DFT results

With GGA-PBE, we obtain for CsInI4 [F222] a density of 1.44 g/cm³, a ΔE vs. competing phases of 34 meV atom⁻¹ and a cohesive energy of 2.27 eV per atom. With r2SCAN+U, we obtain for LiFeVO4F [P-1] a density of 3.41 g/cm³ and a ΔE vs. competing phases of 16 meV atom⁻¹. With r2SCAN meta-GGA, we obtain for LiBH4 (lithium borohydride) [P21] a density of 0.72 g/cm³, a ΔE vs. competing phases of 19 meV atom⁻¹ and a cohesive energy of 3.21 eV per atom. When LiBH4 (phase not stated) is measured, the density is 0.66 g/cm³ (298 K, orthorhombic). With PBE+U, we obtain for λ-manganese dioxide a density of 4.14 g/cm³. When MnO2 (pyrolusite, P42/mnm) is measured, the density is 5.026 g/cm³ (specific gravity). With r2SCAN meta-GGA, we obtain for Li3Mg2OsO6 [Fddd] a density of 5.46 g/cm³, a ΔE vs. competing phases of -19 meV atom⁻¹ and a cohesive energy of 4.98 eV per atom. Calculations on RbBi2CuTe2Se2 [Cmcm] with r2SCAN+rVV10 yield a density of 6.66 g/cm³, a ΔE vs. competing phases of 38 meV atom⁻¹ and a cohesive energy of 3.07 eV per atom. With r2SCAN+U, we obtain for Mn3O8 [R-3m] a density of 4.01 g/cm³, a ΔE vs. competing phases of 423 meV atom⁻¹ and a N(EF) of 0.07 per eV per atom. Calculations on Mn4GeS2 [I4/mmm] with r2SCAN meta-GGA yield a density of 4.36 g/cm³, a ΔE vs. competing phases of 81 meV atom⁻¹ and a cohesive energy of 3.88 eV per atom. Calculations on Mg5PbBi2 [R3m] with r2SCAN meta-GGA yield a density of 5.49 g/cm³, a ΔE vs. competing phases of 56 meV atom⁻¹, a cohesive energy of 2.20 eV per atom and a N(EF) of 0.06 per eV per atom. With GGA-PBE, we obtain for Sc2Ir5SiB2 [P4/mbm] a density of 13.71 g/cm³, a ΔE vs. competing phases of -91 meV atom⁻¹, a cohesive energy of 7.05 eV per atom and a N(EF) of 0.25 per eV per atom. With GGA-PBE, we obtain for Zn2NiO4 [Imma] a density of 5.70 g/cm³, a ΔE vs. competing phases of 48 meV atom⁻¹, a cohesive energy of 3.85 eV per atom and a N(EF) of 0.39 per eV per atom. Calculations on MgPuO2(OH)4·2H2O [P-1] with r2SCAN+rVV10 yield a density of 4.26 g/cm³, a ΔE vs. competing phases of 9 meV atom⁻¹ and a cohesive energy of 4.27 eV per atom. With GGA-PBE, we obtain for Ce2PTe [R-3m] a density of 6.47 g/cm³, a ΔE vs. competing phases of -35 meV atom⁻¹, a cohesive energy of 5.15 eV per atom and a N(EF) of 2.75 per eV per atom. With r2SCAN+U, we obtain for Mn2OF2 [Cc] a density of 4.31 g/cm³. Calculations on Gd3Ta4Ge4 [I4/mmm] with r2SCAN meta-GGA yield a density of 10.90 g/cm³, a ΔE vs. competing phases of 3 meV atom⁻¹, a cohesive energy of 6.04 eV per atom and a N(EF) of 0.24 per eV per atom. Calculations on V2H [I41/amd] with r2SCAN meta-GGA yield a density of 6.00 g/cm³, a ΔE vs. competing phases of 34 meV atom⁻¹, a cohesive energy of 4.05 eV per atom and a N(EF) of 0.78 per eV per atom. Calculations on Ti8MoIr [P4/m] with r2SCAN meta-GGA yield a density of 6.79 g/cm³, a ΔE vs. competing phases of 42 meV atom⁻¹, a cohesive energy of 5.27 eV per atom and a N(EF) of 1.40 per eV per atom. With r2SCAN meta-GGA, we obtain for HfOsP [P-62m] a density of 14.72 g/cm³, a ΔE vs. competing phases of 15 meV atom⁻¹, a cohesive energy of 6.91 eV per atom and a N(EF) of 0.62 per eV per atom. Calculations on Tl2PbSnS4 [Cc] with r2SCAN+rVV10 yield a density of 6.64 g/cm³, a ΔE vs. competing phases of 22 meV atom⁻¹ and a cohesive energy of 3.48 eV per atom. Calculations on U2Mn [P6/mmm] with r2SCAN meta-GGA yield a density of 17.10 g/cm³, a cohesive energy of 4.75 eV per atom and a N(EF) of 1.387 per eV per atom. Calculations on GeO2 (germanium dioxide) [Pnma] with r2SCAN+rVV10 yield a density of 5.81 g/cm³, a ΔE vs. competing phases of 75 meV atom⁻¹ and a cohesive energy of 5.08 eV per atom. In experiments on GeO2 (phase not stated), the density is 4.28 g/cm³. In experiments on GeO2 (rutile, P42/mnm), the cohesive energy is 340.9 kcal/mol. Calculations on ε-silver vanadium oxide with r2SCAN+U yield a density of 4.72 g/cm³ and a ΔE vs. competing phases of 25 meV atom⁻¹. With r2SCAN meta-GGA, we obtain for LiCrSnO4 [Imma] a density of 5.12 g/cm³, a ΔE vs. competing phases of 36 meV atom⁻¹ and a cohesive energy of 4.96 eV per atom. With r2SCAN+U, we obtain for Rb3CoF6 (rubidium hexafluorocobaltate(III)) [C2/m] a density of 3.92 g/cm³ and a ΔE vs. competing phases of -14 meV atom⁻¹.